| Formula | Space group | Case | Theory | Remark | Result |
|---|---|---|---|---|---|
| HP3-silicon disulfide | - | (110) surface, 11.4 Å thick film | PBEsol | - | electron affinity 4.32 eV |
| ordered Ge<sub>2.5</sub>Si<sub>0.5</sub>N<sub>4</sub> | I-4 | neutral N monovacancy (next to 2 Ge and 1 Si), 28 atoms per supercell | PBEsol | - | mean outward shift of the defect site's first shell of neighbours -0.064 Å; largest shift of a host atom 0.196 Å |
| C40 vanadium disilicide | P6<sub>2</sub>22 | Ge dopant on a Si site, doped with 5.56% germanium | r2SCAN | - | density of states within about 0.4 eV of the Fermi level 0.439 states/eV per atom |
| Pt3TeSSe4 (010) surface | No. 8 | 5.7 Å thin film | r2SCAN | - | work function 5.47 eV |
| Ta<sub>3</sub>Pb<sub>3</sub>Se<sub>4</sub>S<sub>2</sub> | P321 | - | PBE | - | volume 24.1 Å³ per atom |
| Cd<sub>2</sub>HgS<sub>2</sub>Se | Cm | (010) surface, 8.3 Å thick film | PBE | - | electron affinity 4.32 eV |
| ordered Sc<sub>0.4</sub>In<sub>0.2</sub>Al<sub>0.4</sub>N | R3m | Zn dopant on an In site, substituted fraction x = 1/4 | PBEsol | - | substitution energy 0.56 eV |
| titanium orthosilicate | I4<sub>1</sub>md | - | r2SCAN | doubtful: it includes the strain energy of another functional's geometry | energy of mixing from TiO2 and SiO2 in the P42/mnm structure 82.88 meV/atom |
| ordered ZnS<sub>0.75</sub>Se<sub>0.25</sub> | Amm2 | - | HSE06@PBE | - | computed band gap 2.70 eV |
| SrAs | P-62m | (10-10) surface, 21.4 Å film | PBEsol | doubtful | density of states within about 0.2 eV of the Fermi level 0.183 states/eV per atom |
| ordered Na<sub>0.5</sub>Li<sub>0.5</sub>Ta<sub>0.5</sub>Nb<sub>0.5</sub>O<sub>3</sub> | R3 | - | SevenNet-0 (machine-learned potential) | - | volume 11.8 Å³ per atom |
| Hf<sub>3</sub>CN<sub>2</sub> | I4/mmm | (110) surface, 6.9 Å thick film | PBE | - | density of states within about 0.2 eV of the Fermi level 0.233 states/eV per atom |